Simulation summary

Si dangling bond bonded to two O atoms and one Si atom near the interface between SiO$_{2}$ and Si(110), 1.4 Å into the amorphous SiO2 from interface 1, total charge 0, reaction: among the atoms of Si• + H2S, a step that breaks S-H and forms Si-H by r²SCAN+rVV10 (remark: one path at one site in one model; a more direct path may be much lower; the reactants have a lower arrangement; not checked against measurements) => forward barrier 0.18 eV
a Si dangling bond (backed by three Si) near the interface of Al2O3 on Si(001), 0.5 Å into the Si from interface 2, the lower (001) face of Si against Al2O3, total charge 0, reaction: Si-H → bare Si + H on a nearby anion by r²SCAN (remark: one path at one site in one model; the same calculation in HSE06 missed its lab check) => forward barrier 1.83 eV, reverse barrier 0.76 eV, reaction energy (final less initial state) 1.07 eV
silicon dangling bond backed by two Si and one Ge near the interface of SiO$_{2}$ on Si$_{0.5}$Ge$_{0.5}$(001) biaxially strained to Si, 0.8 Å into the Si0.5Ge0.5 from interface 2, total charge 0, reaction: Si-H + NH3 → Si-NH2 + H2 by HISS (remark: one path at one site in one model; may include a change elsewhere in the stack; not checked against measurements) => forward barrier 1.03 eV, reverse barrier 1.05 eV, reaction energy (final less initial state) -0.02 eV
an O vacancy near the interface of amorphous SiO2 on β-Ga2O3(-201), 1.0 Å into the β-Ga2O3 from interface 1, total charge +2, reaction: H in the O vacancy + H on a nearby anion → the vacancy + H2 by r²SCAN (remark: one path at one site in one model; not checked against measurements) => forward barrier 2.32 eV, reverse barrier 0.06 eV, reaction energy (final less initial state) 2.26 eV
an O vacancy near the interface of orthorhombic HfO2(100) on amorphous SiO2, 5.0 Å into the amorphous SiO2 from interface 1, total charge 0, reaction: Si-Si + a free H atom → Si• + H-Si, or a bridge of H by HISS (remark: one path at one site in one model; an end point may not be fully relaxed; may include a change elsewhere in the stack; the climb out of an intermediate well exceeds this barrier; more than one step, with one saddle converged; not checked against measurements) => forward barrier 0.06 eV
normal Hf-O bond at the orthorhombic Hf$_{0.5}$Zr$_{0.5}$O$_{2}$(100)/amorphous Al$_{2}$O$_{3}$ interface, 0.0 Å into the amorphous Al2O3 from interface 1, total charge 0, reaction: among the atoms of Hf-O + H2, a step that breaks Hf-O and H-H and forms Zr-H, Al-H and O-H by HISS (remark: one path at one site in one model; a more direct path may be much lower; more than one step, with one saddle converged; not checked against measurements) => forward barrier 1.96 eV, reverse barrier 1.40 eV
a regular O atom near the interface of SiO2 on 4H-SiC(1-100), 1.3 Å into the amorphous SiO2 from interface 2, total charge +1, reaction: H in a bond of the channel → H on the interface's O by HISS (remark: one path at one site in one model; the bonds that change differ from those named; not checked against measurements) => forward barrier 1.06 eV, reverse barrier 1.89 eV, reaction energy (final less initial state) -0.82 eV
singly coordinated O bonded to one Si near the a-SiO$_{2}$/monolayer MoS$_{2}$ interface, 1.6 Å into the amorphous SiO2 from interface 1, total charge 0, reaction: O-H + H′2 → O-H′ + HH′ by RPBE (remark: one path at one site in one model; the same calculation in HSE06 missed its lab check) => forward barrier 2.07 eV, reverse barrier 2.07 eV, reaction energy (final less initial state) 0.00 eV
regular bond between Zr and O near the interface of monoclinic ZrO$_{2}$(001) on non-crystalline SiO$_{2}$, 0.3 Å into the monoclinic ZrO2 from interface 1, total charge 0, reaction: Zr-O + H2 → Zr-H + H-O by RPBE (remark: one path at one site in one model; not checked against measurements) => forward barrier 1.67 eV, reverse barrier 0.57 eV, reaction energy (final less initial state) 1.10 eV
As dangling bond (back-bonds to one As, one Ga and one In) near Al$_{2}$O$_{3}$ on In$_{0.5}$Ga$_{0.5}$As(001) with an As-terminated surface, 1.4 Å into the In0.5Ga0.5As from interface 2, the lower As-terminated (001) face of In0.5Ga0.5As against Al2O3, total charge 0, reaction: among the atoms of As-H + HCl, a step that breaks As-H, As-H and Ga-As and forms As-As and H-H by HSE06 (remark: one path at one site in one model; a more direct path may be much lower; not checked against measurements) => forward barrier 1.89 eV, reverse barrier 0.83 eV
regular Si–O bond near the SiO$_{2}$/Si$_{0.75}$Ge$_{0.25}$(001) interface, with the Si$_{0.75}$Ge$_{0.25}$ strained to Si, 0.6 Å into the Si0.75Ge0.25 from interface 1, total charge 0, reaction: Si-O + NH3 → Si-NH2 + H-O by RPBE (remark: one path at one site in one model; the bonds that change differ from those named; not checked against measurements) => forward barrier 1.79 eV, reverse barrier 0.18 eV, reaction energy (final less initial state) 1.61 eV
O vacancy near an interface of the Al-doped HfO$_{2}$/SiO$_{2}$ bilayer on Si(001), 2.3 Å into the amorphous SiO2 from interface 2, the first interface of SiO2 with HfO2, total charge 0, reaction: Si-Si + H2 → Si-H + H-Si by r²SCAN (remark: one path at one site in one model; not checked against measurements) => forward barrier 1.82 eV, reverse barrier 2.74 eV, reaction energy (final less initial state) -0.91 eV